Calculated properties

ruthenium monoboride [Immm, no. 71]
functional: r²SCAN
ρ(300 K): 6.7 μΩ·cm

Mg5In [R32]
functional: r²SCAN
ρ(300 K): 8.6 μΩ·cm

TiV2 [I4/mmm]
functional: r²SCAN
remark: doubtful
ρ(300 K): 54.9 μΩ·cm

yttrium hafnium boride YHfB₄ [P6/mmm, no. 191], superlattice, 2/2 stacking
functional: r²SCAN
ρ(300 K): 14.0 μΩ·cm

V₂Pd intermetallic [Fmmm, no. 69]
functional: r²SCAN
ρ(300 K): 33.3 μΩ·cm

MgZrNi2 [P4/mmm]
functional: GGA-PBEsol
ρ(300 K): 17.1 μΩ·cm

ScHfTi2C4 [P2/m]
functional: r²SCAN
ρ(300 K): 8.6 μΩ·cm

V5W3 [Cmmm], on the lattice of Ta5W3
functional: GGA-PBEsol
ρ(300 K): 32.8 μΩ·cm

CaMgAuAl intermetallic [Cmc2₁, no. 36]
functional: r²SCAN
ρ(300 K): 17.0 μΩ·cm

yttrium palladium telluride Y₂PdTe [R3m, no. 160]
functional: r²SCAN
ρ(300 K): 67.2 μΩ·cm

tantalum tungsten molybdenum nitride TaWMo₂N₄ [Pmm2, no. 25]
functional: r²SCAN
ρ(300 K): 38.2 μΩ·cm

SrMgZn₃ intermetallic [I-4m2, no. 119]
functional: GGA-PBEsol
ρ(300 K): 13.1 μΩ·cm

Cu₃Rh₂Pt intermetallic [P3m1, no. 156]
functional: r²SCAN
ρ(300 K): 17.7 μΩ·cm

zirconium tantalum boride ZrTaB₄ [P6/mmm, no. 191], superlattice, 1/1 stacking
functional: r²SCAN
ρ(300 K): 6.4 μΩ·cm

SrHfPd₂ intermetallic [P4/mmm, no. 123]
functional: r²SCAN
ρ(300 K): 15.8 μΩ·cm

LaPd₄In₂ intermetallic [I4/mmm, no. 139]
functional: r²SCAN
ρ(300 K): 15.8 μΩ·cm

TaNbVW intermetallic [F-43m, no. 216]
functional: r²SCAN
ρ(300 K): 14.3 μΩ·cm

Ti4AlC2Se [P-6m2]
functional: GGA-PBEsol
ρ(300 K): 16.7 μΩ·cm

Ti₃C₂Ga MAX phase
functional: r²SCAN
ρ(300 K): 18.6 μΩ·cm

hafnium nickel germanide HfNi₆Ge [P-6m2, no. 187]
functional: r²SCAN
ρ(300 K): 29.3 μΩ·cm

LaAuAl intermetallic [Imm2, no. 44]
functional: r²SCAN
ρ(300 K): 44.9 μΩ·cm

PtAuCuZn intermetallic [Pmmm, no. 47]
functional: r²SCAN
ρ(300 K): 5.2 μΩ·cm

Mg₂ScZn intermetallic [F-43m, no. 216]
functional: GGA-PBEsol
ρ(300 K): 14.0 μΩ·cm

Cu₃In intermetallic [Pm-3m, no. 221]
functional: r²SCAN
ρ(300 K): 5.2 μΩ·cm

HfTaWMo intermetallic [Pmmm, no. 47], keeping the TiTaWMo lattice
functional: r²SCAN
ρ(300 K): 10.8 μΩ·cm

YAuAgIn [F-43m]
functional: GGA-PBEsol
ρ(300 K): 21.5 μΩ·cm

NbHfTaC3 [Imm2]
functional: r²SCAN
ρ(300 K): 21.7 μΩ·cm

hafnium tantalum nitride HfTa₅N₆ [P-6m2, no. 187]
functional: GGA-PBEsol
ρ(300 K): 25.8 μΩ·cm

YZnGa₃ intermetallic [I4mm, no. 107]
functional: GGA-PBEsol
ρ(300 K): 25.4 μΩ·cm

YCuInAl4 [P4/mmm]
functional: r²SCAN
ρ(300 K): 17.2 μΩ·cm

CdCuSi [F-43m]
functional: GGA-PBEsol
ρ(300 K): 9.2 μΩ·cm

Sc₄SnC₂Se [P-6m2, no. 187]
functional: r²SCAN
ρ(300 K): 50.2 μΩ·cm